DFT results

Task: estimate the ωB97M-V//r²SCAN+rVV10 result for the reaction Si-H* + Hf(NEtMe)4 → Si-NEtMe* + HfH(NEtMe)3 (ligand's swap with surface hydrogen) on H-terminated Si(100)-(2×1) with one H per dimer atom (surface supercell of 1.18 nm²) (remark: not checked against measurements; crowded by its periodic images).
Answer: E$_a$ from the adsorbed state 1.04 eV, apparent barrier referenced to separated reactants 0.03 eV and E$_b$,rev referenced to the adsorbed products 0.80 eV

Q: What does vdW-DF2 give for H adatom on a bare Ru(0001) slab (surface concentration 0.99E14 cm-2) (remark: the same calculation in r2SCAN+rVV10 missed its lab check)?
A: The ΔE$_{ads}$ (negative means binding) is -2.77 eV and the adsorption energy referenced to half a gas-phase H$_2$ molecule is -0.32 eV.

Q: What does r²SCAN+rVV10 give for TiCl4 adsorbed on a full inhibitor layer of bis(dimethylamino)dimethylsilane (bound by SiMe2(NMe2)2 + H* → SiC4H12N* + C2H7N; 2.1 per nm²) on amorphous SiO$_2$ with 4.1×10¹⁴ OH/cm² (supercell area of 1.45 nm²) (remark: not checked against measurements; one patch of a glass that a learned potential made; the slab has a lower form)?
A: The molecular ΔE$_{ads}$ (negative for binding) is -0.68 eV.

Q: What does transition-state theory on rev-vdW-DF2//r²SCAN+rVV10 give for the reaction O-H* + SiMe3Cl → O-SiMe3* + HCl (SiMe3Cl = chlorotrimethylsilane) on amorphous HfO$_2$ with 6.7×10¹⁴ OH/cm² (surface cell area 1.19 nm², p = 10 Pa) (remark: this method missed its lab check on sticking probabilities; a lower path may exist; one patch of a glass that a learned potential made)?
A: The k$_B$ T² d ln k/dT for the reaction from the adsorbed state at 250 °C is 0.93 eV, the lg(k/s⁻¹) for the reaction starting from the adsorbed state, 250 °C is 3.1 and the log10 of the reactive uptake coefficient at 250 °C is -7.4.

Q: What does r²SCAN+rVV10//rev-vdW-DF2 give for the surface reaction NbCl$_2$_ads + H_ads → NbCl_ads + HCl_ads on Si-terminated NbSi$_2$(10$\bar{1}$2) (remark: this method puts whole depositions too far uphill; the surface itself rearranges)?
A: The Δ$_r$E for separately adsorbed species is 1.59 eV.

Task: estimate the harmonic transition-state theory on optB88-vdW//rev-vdW-DF2 result for cyclo[C(CHCH$_3$)CHCHCHCH]* → CH$_3$CHC(CH)CHCHCH* on Si-terminated CoSi$_2$(111) (remark: the same calculation in rev-vdW-DF2 missed its lab check on barriers).
Answer: log10 of the forward rate constant in s⁻¹ at 200 °C 2.4, log10 of the forward rate constant in s⁻¹ at 300 °C 4.2, log10 of the forward rate constant in s⁻¹ at 400 °C 5.4, log10 of the reverse rate constant in s⁻¹ at 300 °C 6.4 and log10 of the reaction probability per gas-surface collision at 300 °C -1.0

Task: estimate the one-shot HSE06 on r²SCAN+rVV10 orbitals and geometries result for a free-standing (100) film of 4 cation layers cut from rock salt (Fm-3m) ZnO (bare) (remark: not checked against measurements; the k-mesh can miss a band edge).
Answer: VBM depth below the mean vacuum level of the two faces 6.20 eV, electron affinity averaged over both surfaces 3.68 eV and calculated VBM–CBM gap (counting any surface states) 2.5 eV

Q: What does rev-vdW-DF2 give for (CH$_3$)$_3$CNH on Mo(321) (remark: this method missed its lab check)?
A: The formation energy relative to CH$_4$(g), NH$_3$(g) and H$_2$(g) is 0.61 eV.

Q: What does r²SCAN with semicore states give for an O atom (bonded to 1 In, 1 Ga and 2 Zn at 1.90 to 2.15 Å) in amorphous In-Ga-Zn-O (In:Ga:Zn = 2:3:1) (sample 2, generated by quenching, no defect introduced) (remark: such values missed their lab check; a learned potential made the glass)?
A: The ¹⁷O quadrupole coupling constant (C_Q) is 2.88 MHz.

Q: What does r²SCAN on r²SCAN+rVV10 geometries give for one H2 molecule in vitreous ZrO$_2$ (most stable site in a single supercell, center 2.39 Å from the nearest unperturbed host atom, shortest guest–host distance d(H–O) = 2.18 Å) (remark: not checked against measurements; a learned potential made the glass; for the intact gas, which may also react with the glass)?
A: The dissolution energy (referenced to the free gas, negative if favorable) is 0.16 eV.

Q: What does LAK + Boltzmann transport with a constant relaxation time give for ZrNiAl-type LaPdSn (r2SCAN-optimized geometry) (remark: the same calculation in r2SCAN missed its lab check on Hall coefficients for a constant mean free path; so anisotropic that a polycrystal's value can lie far from the mean)?
A: The weak-field ordinary Hall coefficient at 295 K with the magnetic field along the a axis is 7.55 ×10⁻¹⁰ m³/C, the ordinary Hall coefficient R$_0$ in the low-field limit (T = 295 K, H ∥ c, negative for electrons) is -26.2 ×10⁻¹⁰ m³/C and the orientationally averaged weak-field ordinary Hall coefficient at 295 K is -3.71 ×10⁻¹⁰ m³/C.

Task: estimate the r2SCAN result for a freestanding 0.89 nm thick membrane with (100) surface orientation, made of copper (space group Fm$\bar{3}$m) (5 monolayers).
Answer: g(E$_F$), electronic density of states per atom at the Fermi level 0.300 states/(eV atom)

Q: What does RPBE//r²SCAN+rVV10 give for the reaction O-H* + B2H6 → O-B2H5* + H2 (first ligand exchange) on hydroxyl-covered α-Al$_2$O$_3$(0001) surface bearing 15.3 bridging OH groups nm⁻² (surface supercell of 1.37 nm²) (remark: r2SCAN+rVV10 missed its lab check on barriers; a lower path may exist; other bonds change too)?
A: The reaction barrier starting from an intermediate, E$_{act}$ is 1.92 eV, the apparent barrier referenced to separated reactants is 2.07 eV, the E$_b$,rev referenced to the adsorbed products is 0.59 eV and the effective energy barrier including the desorption step (largest climb from any state to any later state) is 2.07 eV.

Q: What does harmonic transition-state theory on optB88-vdW//rev-vdW-DF2 give for the reaction AlH3(N(CH3)3)* → AlH3* + N(CH3)3* on Al/Ni-terminated NiAl(110) precovered with 3.7 (Cp) per nm² (A = 1.64 nm²) (remark: the same calculation in rev-vdW-DF2 missed its lab check on clean surfaces' barriers; only an estimate, as no saddle converged; may be too fast, as any rise to the separated fragments isn't counted)?
A: The log10 of the forward rate constant in s⁻¹ at 200 °C is 7.4, the log10 of the forward rate constant in s⁻¹ at 300 °C is 8.5, the log10 of the forward rate constant in s⁻¹ at 400 °C is 9.2 and the log10 of the unblocked reaction probability per gas-surface encounter at 300 °C (no blocking by the layer) is -1.0.

Q: What does transition-state theory on rev-vdW-DF2//r²SCAN+rVV10 give for the reaction Ru(EtCp)2 → C14H17Ru* + H* (by C-H scission, on the surface's metal atoms; Ru(EtCp)2 = bis(ethylcyclopentadienyl)ruthenium) at a full inhibitor layer of isopropanol (bound by iPrOH → C3H7O* + ½ H2; 5.0 per nm²), less one molecule per cell, on clean TiN(100) surface (surface cell area 1.78 nm², p = 10 Pa) (remark: not checked against measurements; with estimated vibrations)?
A: The k$_B$ T² d ln k/dT for the reaction from the adsorbed state at 250 °C is 2.11 eV, the lg(k/s⁻¹) for the reaction starting from the adsorbed state, 250 °C is -6.8, the log10(k$_{rev}$/s⁻¹) at 250 °C is 5.2 and the log10 of the reactive uptake coefficient at 250 °C is -19.6.

Task: estimate the r²SCAN+rVV10 result for wurtzite AlN co-doped with Mg (25% of cation sites) and Ta (12.5% of cation sites) ((0001) film, ε$_{xx}$ = ε$_{yy}$ = +2%, single SQS cell (Al$_{30}$Mg$_{12}$Ta$_6$N$_{48}$)).
Answer: density 4.293 g/cm³, effective polar phonon frequency perpendicular to c 588 cm^-1 and effective polar phonon frequency parallel to c 501 cm^-1

Q: What does r²SCAN-D4//ωB97X-D3(BJ) give for IrOCl$_2$⁺ formation from gas-phase IrOCl$_3$ (e⁻ + IrOCl$_3$ → IrOCl$_2$⁺ + Cl + 2e⁻) (remark: not checked against measurements)?
A: The E$_{th}$ (thermochemical, 0 K) is 11.71 eV.

Task: estimate the HSE06 on r²SCAN geometries result for an extra Mo atom in amorphous La2O3 (charge +5, Fermi level at mid-gap, mean over cells' lowest sites) (remark: not checked against measurements; a learned potential made the glass; the glass settled further in some cells; this method may prefer other sites).
Answer: formation energy with μ_Mo set to the energy of an isolated Mo atom -6.06 eV

Q: What does DD-PBE0 give for a molecule of N$_2$ occupying an interstice in an amorphous oxide of Ga and Zn in the atomic ratio 1:5 (relative to N$_2$ gas with E$_F$ at the conduction band minimum, for a void-adjacent site whose q = 0 configuration is N$_2$ bound end-on to Zn at 2.44 Å, distal N not metal-bound) (remark: a learned potential made the glass; not checked against measurements; without dispersion; one site in one model)?
A: The formation energy of the defect in the 0 charge state is 1.08 eV.

Q: What does LAK on r²SCAN geometries give for a Ga atom (bonded to 4 O at 1.84 to 1.92 Å) in amorphous In-Ga-Zn-O (In:Ga:Zn = 2:2:1) (sample 7, generated by quenching, no defect introduced) (remark: such values missed their lab check; a learned potential made the glass)?
A: The C_Q(⁷¹Ga) is -16.7 MHz.

Task: estimate the r2SCAN result for a single O vacancy near where noncrystalline Al$_2$O$_3$ meets the (11$\bar{2}$0) face of ZnO (0.5 Å into the ZnO from interface 1, total charge +1, reaction: H in the O vacancy → the vacancy + H on a nearby anion) (remark: one path at one site in one model; only H's modes are counted; not checked against measurements).
Answer: ZPE(TS) − ZPE(initial state), H isotope -0.033 eV, ZPE correction to E$_a$,fwd with D in place of H -0.023 eV, ΔZPE of the reverse barrier with hydrogen -0.174 eV, zero-point contribution to the barrier of the back reaction with deuterium -0.123 eV, zero-point energy correction to the reaction energy, with hydrogen 0.141 eV and ZPE correction to the reaction energy (D) 0.100 eV

Task: estimate the ωB97X-D3(BJ) result for gaseous GaCl(OEt)⁻ (singlet, anion of: chloro(ethoxo)gallium).
Answer: distance between the gallium and chlorine atoms 2.433 angstrom, distance between the gallium and oxygen atoms 1.884 angstrom and angle between the Ga–Cl and Ga–O bonds 98 degrees

Q: What does r²SCAN+rVV10 give for an isolated TiO$_2$(112) slab of 6 cation layers cleaved from bulk anatase (I41/amd) (with 1 adsorbed HCl per face in a 29 Å² surface unit cell) (remark: the same calculation in HSE06 missed its lab check; sensitive to the arrangement of H; the k-mesh can miss a band edge)?
A: The mean bulk-based ionization potential (IP) of the top and bottom surfaces is 8.71 eV.

Task: estimate the r²SCAN+rVV10//rev-vdW-DF2 result for the reaction CO* → C* + O* on Mo/N-terminated β-Mo2N(001) (remark: not checked against measurements).
Answer: Δ$_r$E for separately adsorbed species -1.09 eV

Task: estimate the HISS result for hydrogen interstitial defect in amorphous In-Ga-Zn oxide of metal composition In:Ga:Zn = 2:1:3 (sample average) (remark: a learned potential made the glass; not checked against measurements; some of its traps are shallow in r2SCAN, and may ionise in a larger cell).
Answer: defect level +1/-1 below E$_C$ (positive = below the CBM), with each charge state at its minimum-energy site -0.45 eV

Task: estimate the PBE0-D3(BJ) result for the gas-phase reaction Cu2(Me-amd)2 → 2 Cu(Me-amd) (Me-amd: N,N'-dimethylacetamidinate) (remark: not checked against measurements).
Answer: 298 K dissociation enthalpy 413.1 kJ mol⁻¹ and reaction entropy change, ΔS$_r$, at 298 K and 1 bar 227 J/(mol K)

Task: estimate the PBEsol on HSE06 geometries result for a Si dangling bond (backed by three N) (charge +1; 2.5 Å into the amorphous Si3N4 from the interface; nearest its centre are Si at 0.0 Å, N at 1.7 Å and N at 1.7 Å) in a stack of SiO$_2$-covered Si$_3$N$_4$ (model 2) (remark: atoms' shifts narrowly missed their lab check; one small model of the interface).
Answer: initial-state shift in the 2p binding energy of one silicon atom caused by the defect centered 0.0 Å away 1.94 eV, mean initial-state N 1s core-electron binding energy shift (ΔCEBE) induced by the defect on 2 atoms lying 1.7 Å from its centre, the lower in value of 2 classes at that radius 1.27 eV, change in N 1s binding energy on introducing the defect (initial-state model, single atom, higher in value of 2 kinds of site 1.7 Å from the defect centre) 1.41 eV, initial-state shift in the 1s binding energy of one nitrogen atom caused by the defect centered 2.6 Å away 1.04 eV, mean initial-state Si 2p core-level shift (CLS) in binding energy due to the defect for 2 atoms at 2.7 Å from its centre 0.96 eV and initial-state shift in the 2p binding energy of one silicon atom caused by the defect centered 3.0 Å away 0.69 eV

Q: What does LC-ωPBE-D3(BJ)/SMD//B3LYP-D4 give for the reaction of HF with Si(OSiH$_3$)(OH)$_2$–OSiH$_3$ (model compound for SiO$_2$) that cleaves the Si–O linkage in aqueous solution (1 further explicit water, etchant at 1 mol/L, an alternative to the lowest path found, associative path) (remark: this method missed its lab check)?
A: The Gibbs free energy of activation ΔG‡ at 25 °C for the greatest climb from the reactants or any previously reached minimum is 87.4 kJ mol⁻¹.

Q: What does B2GP-PLYP-D3(BJ)//ωB97X-D3(BJ) give for gaseous WOF2 (name: difluorooxotungsten) (remark: not checked against measurements)?
A: The vertical IE is 9.30 eV, the IE_ad is 9.18 eV, the vertical electron affinity (VEA) is 1.16 eV, the EA_ad is 1.47 eV and the VDE of the anion is 1.89 eV.

Task: estimate the PBE0-D3(BJ) on r²SCAN+rVV10 geometries result for one Kr atom in vitreous Si$_3$N$_4$ (most stable site in a single supercell, center 2.68 Å from the nearest unperturbed host atom, shortest guest–host distance d(Kr–Si) = 2.77 Å) (remark: not checked against measurements; a learned potential made the glass).
Answer: dissolution energy (referenced to the free gas, negative if favorable) 1.40 eV

Q: What does r²SCAN+rVV10//PBE0-D3(BJ) give for the gas-phase reaction Al(CH3CH(CH3)O)I2 → AlI2 + CH3CH(CH3)O (remark: not checked against measurements)?
A: The ΔH_298K of reaction is 435.2 kJ mol⁻¹.

Q: What does LDA give for wurtzite GaN co-doped with Zn (16.7% of cation sites) and Hf (16.7% of cation sites) ((0001) film, biaxial strain ε = +2%, one Ga$_{32}$Zn$_8$Hf$_8$N$_{48}$ quasirandom cell, no domain walls) (remark: not checked against measurements)?
A: The elastic tensor component C$_{11}$ is 280 GPa, the elastic tensor component C$_{12}$ is 122 GPa, the elastic tensor component C$_{13}$ is 112 GPa, the elastic tensor component C$_{33}$ is 233 GPa and the elastic tensor component C$_{44}$ is 82 GPa.